Calculated properties

fcc-Ir(111)/B20-CoSi(001) interface, listed from the bottom up, matched at 15:5 surface cells, strained by up to 1%, each crystal's close-packed rows turned from the last one's by 3°
functional: LDA + Landauer transport
remark: the same calculation in r2SCAN missed its lab check on sharp joins of pure metals; an idealized interface; sensitive to the cell, as the crystal has few channels; its magnetic state is unsure
AR_↑: 32.2 fΩ m²
AR_↓: 32.3 fΩ m²

Si, Zn–C complex (ZnSi–CSi), charge 0, spin 1, about C3v symmetry, nucleus: Si with 4 Si at 2.36 Å, 5.95 Å from the atom with the most spin, mean of 6 alike
functional: DD-PBE0 on HSE06 geometries
remark: the isotropic part lacks core polarization
²⁹Si Fermi contact term: -1.97 MHz
A_dip(²⁹Si) (A∥ = A_iso + 2A_dip): -1.16 MHz

aqueous species Zn(SO4)(OH)(H2O)4⁻, octahedral, singlet, ligand bound by 1 sulfuryl O; ligand, in any protonation state: sulfate
functional: ωB97M-V/SMD//B3LYP-D4 with no outer waters
IAO net charge q(Zn): 1.55 e
SO4 ligand group charge from intrinsic atomic orbital analysis: -1.73 e
IAO fragment charge of the hydroxido ligand: -0.85 e
average IAO charge per water ligand: 0.01 e
most positive IAO partial charge among the hydrogen atoms: 0.427 e

monoclinic Pt3Si
functional: r²SCAN+rVV10//rev-vdW-DF2
harmonic formation enthalpy at 298 K: -0.527 eV/atom

transformation of surface-bound Ta(NH)Cl2 into surface-bound Ta(HCl)NCl on the nitrogen-terminated (10-11) face of epsilon-TaN
functional: optB88-vdW//rev-vdW-DF2
remark: the same calculation in rev-vdW-DF2 missed its lab check; only an estimate, as no saddle converged; further bonds break past the saddle
barrier height from the adsorbed reactant to the transition state: 2.59 eV

Mo(NH)Cl3* decomposition to Mo(NH)Cl2* + Cl* over Mo/N-terminated β-Mo2N(001)
functional: harmonic transition-state theory on rev-vdW-DF2
remark: this method missed its lab check on barriers; the program warned about an electronic state
log10 k_fwd (s⁻¹) at 200 °C: 8.1
log10 k_fwd (s⁻¹) at 300 °C: 9.0
log10 k_fwd (s⁻¹) at 400 °C: 9.6
base-10 logarithm of the per-site reverse rate constant in s⁻¹ at 300 °C and unit coverages: 9.5

free-standing (101) slab of polar orthorhombic (Pca21) HfO2 with 12 cation layers, polar axis c, 1×2 cell, with 1 × (O²⁻ added on the positive face and O²⁻ taken off on the negative face) per 73 Å² cell
functional: r²SCAN+rVV10
remark: not checked against measurements
relaxation of the metal-layer spacing d_7,8 compared with the bulk crystal (first layer on the positive side of the polarization): -0.4 %
relaxation of the metal-layer spacing d_8,9 compared with the bulk crystal (first layer on the positive side of the polarization): 0.2 %
relaxation of the metal-layer spacing d_9,10 compared with the bulk crystal (first layer on the positive side of the polarization): -0.4 %
relaxation of the metal-layer spacing d_10,11 compared with the bulk crystal (first layer on the positive side of the polarization): 3.7 %
relaxation of the metal-layer spacing d_11,12 compared with the bulk crystal (first layer on the positive side of the polarization): -8.3 %

adsorbate-free Ta(110) surface, ordered monolayer of the phosphonic acid C10H6F17O3P (R-PO(OH)2 → RPO3H* + ½ H2, R = 1H,1H,2H,2H-perfluorodecyl), 3.72 molecules per nm², 2 per cell
functional: r²SCAN+rVV10 on rev-vdW-DF2 geometries
remark: this kind of calculation missed its lab check; such changes were mostly too negative
work function change upon coating: -1.86 eV